Computed values

r²SCAN run on B₃Ga₄P₇ (R3m), at the lattice parameters of Ga₄B₃As₇ finished: computed VBM–CBM gap = 0.97 eV
PET-OMat-S (machine-learned potential) run on barium lanthanum palladium antimonide (BaLaPd₂Sb₂) (P3̄m1) finished: lowest zone-centre optic mode frequency (negative when imaginary) = 48.27 cm⁻¹
r²SCAN run on CdHg3Se2STe (Cm) finished: lattice parameter a = 8.796 Å, lattice constant b = 8.767 Å, c = 6.204 Å, calculated density = 7.163 g cm⁻³, mean nearest-neighbour distance = 2.632 Å, cell angle beta (conventional cell) = 90.11 degrees
PET-MAD-S 1.6 (machine-learned potential) run on molybdenum nitride (MoN) (P6₃/mmc), under uniaxial strain of +1.5% in the [0001] direction, other dimensions fixed finished: energy relative to the unstrained structure = 3.632 meV/atom, uniaxial stress σ (positive in tension) = 7.850 GPa
r²SCAN run on intermetallic Au₂InZn₃ (P4̄m2), at the lattice parameters of Au₂InAl₃ finished: mean nearest-neighbour distance = 2.647 Å, Zn-site bond distance averaged over the first neighbor shell = 2.790 Å
LDA run on Li3PS4 (I-42m) finished: V/N = 18.3 Å^3/atom
r²SCAN run on cesium rubidium gallium fluoride (Cs₂RbGaF₆) (R3̄) (remark: doubtful; without LO-TO splitting) finished: top zone-centre optical mode = 532 cm⁻¹
PET-OMAD-S (machine-learned potential) run on As₄BeCdSi₂ (I4̄), uniaxially strained by -2.25% along [001] finished: lowest zone-centre optic mode frequency (negative when imaginary) = 70.43 cm⁻¹
GGA-PBEsol run on BaMgAsF (P4/nmm), on the lattice of BaMgPF finished: lowest zone-centre optic mode frequency (negative when imaginary) = 79.23 cm⁻¹, average ε∞ = 6.296, static refractive index n(0) averaged over directions = 2.509
GGA-PBEsol run on BaSiTeO6 (P-6c2) finished: lowest zone-centre optic mode frequency (negative when imaginary) = 59.67 cm⁻¹, average ε∞ = 3.478, static refractive index n(0) averaged over directions = 1.865, ne − no = -0.120
HSE run on lanthanum platinum sulfide (La₂PtS) (R3̄m), at the lattice parameters of La₂PtSe finished: computed VBM–CBM gap = 0.00 eV
PET-OMAD-S+D3(BJ) (machine-learned potential) run on SeO2 (Pmc21), +2% uniaxial strain along [010] (remark: without LO-TO splitting) finished: top zone-centre optical mode = 887 cm⁻¹
HSE run on Ge₄SSe₄Sn (R3m) finished: electron effective mass m* = 0.25 m₀
WC run on intermetallic ErPdCu₄ (F4̄3m) finished: electronic density of states near the Fermi level (within about 0.2 eV) = 3.132 states/eV per atom, spin polarisation near the Fermi level = -88.43 %, largest local magnetic moment (spin contribution) = 2.553 μB
HSE run on Sr2PBr (I41/amd) finished: formation enthalpy = -1.72 eV atom⁻¹
HSE run on Zr5Al (Cmmm) finished: V/N = 21.8 Å^3/atom